Simulation summary

Calculations on Hf3NiBe2Al3 [P-62m, #189] with r²SCAN yield a resistivity–mean free path product along the worst axis of 22.9 ×10⁻¹⁶ Ω m².

Calculations on PtVS2 [R-3m, #166] with r²SCAN yield a resistivity–mean free path product along the worst axis of 37.3 ×10⁻¹⁶ Ω m².

With r²SCAN, we obtain for La2Mg4CoCu [Amm2] a resistivity–mean free path product along the worst axis of 47.6 ×10⁻¹⁶ Ω m².

With r²SCAN, we obtain for LaYAg2As4 [P4mm, #99] a resistivity–mean free path product along the worst axis of 610 ×10⁻¹⁶ Ω m².

Calculations on Pa4AmO10 [R-3m, #166] with r²SCAN yield a resistivity–mean free path product along the worst axis of 361 ×10⁻¹⁶ Ω m² and a degree of transport spin polarisation of -29 %.

With r²SCAN, we obtain for CaMg2Pd2Ge2 [R-3m, #166] a resistivity–mean free path product along the worst axis of 63.1 ×10⁻¹⁶ Ω m².

Calculations on Sr2PdCu3Ge4 [P-4m2, #115] with r²SCAN yield a resistivity–mean free path product along the worst axis of 28.8 ×10⁻¹⁶ Ω m².

With r²SCAN, we obtain for Y3Mg3CuAg2 [P-62m] a resistivity–mean free path product along the worst axis of 22.8 ×10⁻¹⁶ Ω m².

With r²SCAN, we obtain for CaPtCu [Imma, #74] a resistivity–mean free path product along the worst axis of 22.0 ×10⁻¹⁶ Ω m².

Calculations on Y6RhSe5 [C2/m, #12] with r²SCAN yield a resistivity–mean free path product along the worst axis of 46.8 ×10⁻¹⁶ Ω m² and a degree of transport spin polarisation of -16 %.

With r²SCAN, we obtain for Ta4BC [P2/m, #10] a resistivity–mean free path product along the worst axis of 15.6 ×10⁻¹⁶ Ω m².

With r²SCAN, we obtain for MgRuIrO6 [P-31c, #163] a resistivity–mean free path product along the worst axis of 36.8 ×10⁻¹⁶ Ω m² and a degree of transport spin polarisation of 87 %.

Calculations on CaPdPtSi2 [I-4m2, #119] with r²SCAN yield a resistivity–mean free path product along the worst axis of 13.2 ×10⁻¹⁶ Ω m².

With r²SCAN, we obtain for CaPt7Sb2P2 [I4/mmm, #139] a resistivity–mean free path product along the worst axis of 24.6 ×10⁻¹⁶ Ω m².

Calculations on Ca2Rh4SnSb3 [P-4m2, #115] with r²SCAN yield a resistivity–mean free path product along the worst axis of 42.5 ×10⁻¹⁶ Ω m².

Calculations on Hf5Si4 [P6_3/mcm, #193] with r²SCAN yield a resistivity–mean free path product along the worst axis of 31.7 ×10⁻¹⁶ Ω m².

With r²SCAN, we obtain for CaRh2GaSn [P4/nmm, #129] a resistivity–mean free path product along the worst axis of 29.3 ×10⁻¹⁶ Ω m².

With r²SCAN, we obtain for Pd8AuTe2 [C2/m, #12] a resistivity–mean free path product along the worst axis of 19.7 ×10⁻¹⁶ Ω m².

With r²SCAN+rVV10, we obtain for La5Zr2S12 [C2/m] a resistivity–mean free path product along the worst axis of 165 ×10⁻¹⁶ Ω m².

Calculations on Mg2Pd5P [Pbam, #55] with r²SCAN yield a resistivity–mean free path product along the worst axis of 26.7 ×10⁻¹⁶ Ω m².

With r²SCAN+rVV10, we obtain for FrAmTe2 [R-3m, #166] a resistivity–mean free path product along the worst axis of 198 ×10⁻¹⁶ Ω m² and a degree of transport spin polarisation of 100 %.

With r²SCAN, we obtain for GdAl2Si2 [P-3m1] a resistivity–mean free path product along the worst axis of 77.2 ×10⁻¹⁶ Ω m² and a degree of transport spin polarisation of 3 %.

Calculations on Ti3CoIr2 [Cmmm, #65] with r²SCAN yield a resistivity–mean free path product along the worst axis of 24.7 ×10⁻¹⁶ Ω m².

With r²SCAN, we obtain for Y2IrAu [P4/mmm, #123] a resistivity–mean free path product along the worst axis of 11.1 ×10⁻¹⁶ Ω m².